{"formula": "Sc2CuO4", "sg": "I4/mmm, tetragonal", "xc": "PBEsol", "density [g/cm³]": 4.939, "mean distance to the nearest neighbour [Å]": 1.994, "lattice constant a [Å]": 3.684, "lattice constant c [Å]": 10.77, "mean distance from the Sc site to its 4 nearest neighbours [Å]": 2.108}
{"formula": "KNdO2", "sg": "R-3m", "xc": "HSE06", "largest spin moment on one atom [μB]": 2.882}
{"formula": "Ag5F4Br", "sg": "I4/m, tetragonal", "xc": "PET-MAD-S 1.6 (machine-learned potential)", "elastic constant C11 [GPa]": 77.64, "elastic constant C12 [GPa]": 68.57, "elastic constant C13 [GPa]": 35.94, "elastic constant C33 [GPa]": 78.06, "elastic constant C44 [GPa]": -4.76}
{"formula": "L12 triiron aluminide", "xc": "PBEsol", "density of states within about 0.2 eV of the Fermi level [states/eV per atom]": 0.609, "mean Fermi velocity [10⁵ m/s]": 2.751, "spin polarisation near the Fermi level [%]": -14.46, "shear modulus (Hill average) [GPa]": 55.23, "Young's modulus (Hill average) [GPa]": 150.3, "elastic constant C11 [GPa]": 193.6, "expt.": "Fe3Al (D03, Fm-3m): Young's modulus 141 GPa (298 K)"}
{"formula": "Ta5W2", "sg": "C2/m, monoclinic", "case": "(001) biaxial strain, ε = -1.5%", "xc": "r2SCAN", "lattice constant a [Å]": 10.17, "lattice constant b [Å]": 3.207, "lattice constant c [Å]": 7.409, "density [g/cm³]": 17.67, "mean distance to the nearest neighbour [Å]": 2.741, "shortest distance from W to its first shell of neighbours [Å]": 2.717}
{"formula": "Ca2MgRu2", "sg": "Immm, orthorhombic", "xc": "PBEsol+DMFT", "largest lasting moment of a d shell in the paramagnet [μB]": 0.078, "largest instantaneous moment of a d shell [μB]": 1.348, "mass enhancement of the quasiparticles": 1.134}
{"formula": "Cd3HgSe4", "sg": "Pm", "case": "-3.6% biaxial strain in the (100) plane, other dimensions held", "xc": "LDA", "energy relative to the unstrained cell [meV/atom]": 30.24, "mean in-plane stress, positive in tension [GPa]": -5.230}
{"formula": "SrCuO2", "sg": "Cmcm, orthorhombic", "case": "+1% [010] uniaxial strain", "xc": "r2SCAN", "net moment [μB per atom]": 0.25}
{"formula": "C4H5IN2O", "sg": "P-1, triclinic", "case": "(010) biaxial strain, ε = -4.5%", "xc": "HISS+SOC", "computed smallest direct gap [eV]": 5.338}
{"formula": "Sc4Ag2ZnAl", "sg": "R-3m, rhombohedral", "xc": "HSE03", "remark": "doubtful: differences from other cells or methods may come from unequal k-meshes, smearings or other settings", "elastic constant C44 [GPa]": 31.77}
{"formula": "Sr2CdZnO2S2", "sg": "P3m1, trigonal", "xc": "r2SCAN", "mean electron mass [electron masses]": 0.27}
{"formula": "σ-Ni2P2O7", "sg": "P21/c", "xc": "PBEsol", "remark": "not the ground state", "mean electron mass [electron masses]": 2.37}
{"formula": "dicopper tin trisulfide (Cu2SnS3)", "sg": "P-3m1, trigonal", "xc": "PET-MAD-S 1.6 (machine-learned potential)", "elastic constant C11 [GPa]": 124.8, "elastic constant C12 [GPa]": 74.44, "elastic constant C13 [GPa]": 57.85, "elastic constant C33 [GPa]": 131.7, "elastic constant C44 [GPa]": 12.59}
{"formula": "VTe2", "sg": "P63mc", "xc": "LDA", "remark": "doubtful: it includes the strain energy of another functional's geometry", "energy of formation [eV per atom]": -0.25}
{"formula": "Sc2NiVO6", "sg": "R3, rhombohedral", "xc": "PBEsol", "density of states within about 0.2 eV of the Fermi level [states/eV per atom]": 0.419, "spin polarisation near the Fermi level [%]": -100, "largest spin moment on one atom [μB]": 1.289}
{"formula": "In2Al2PAs3", "sg": "Cmmm, orthorhombic", "xc": "rMS-RPBEl", "reflectance at 589 nm [%]": 50.38, "refractive index at 589 nm": 5.062, "refractive index at 193 nm": 1.095, "extinction coefficient at 193 nm": 2.473}
{"formula": "C40 vanadium disilicide", "case": "-2% [0001] uniaxial strain", "xc": "r2SCAN", "density of states within about 0.2 eV of the Fermi level [states/eV per atom]": 0.504, "energy relative to the unstrained cell [meV/atom]": 7.477, "uniaxial stress, positive in tension [GPa]": -9.841}
{"formula": "Sn4S6SeTe", "sg": "R3m, rhombohedral", "case": "shear strain of +1.8% between the [11-20] and [0001] directions", "xc": "PBE0", "computed band gap [eV]": 1.71}
{"formula": "LiCdPS4", "sg": "I-4, tetragonal", "xc": "WC", "mean electron mass [electron masses]": 0.41}
{"formula": "Ba2TcSe4", "sg": "I4/mmm, tetragonal", "xc": "PBEsol", "computed band gap [eV]": 0.00}
{"formula": "BaLuTe2F", "sg": "P4/mmm, tetragonal", "xc": "PBEsol", "volume [Å³ per atom]": 29.6}
{"formula": "BaZrTi2O7", "sg": "C2, monoclinic", "xc": "SCAN+rVV10", "energy of formation [eV per atom]": -3.51}
{"formula": "Co2AlSi2", "sg": "P-3m1, trigonal", "case": "(0001) biaxial strain, ε = -3%", "xc": "MACE-MPA-0 (machine-learned potential)", "volume [Å³ per atom]": 11.9}
{"formula": "CuSbSe", "sg": "Pmn21, orthorhombic", "xc": "PBEsol", "energy of formation [eV per atom]": -0.11}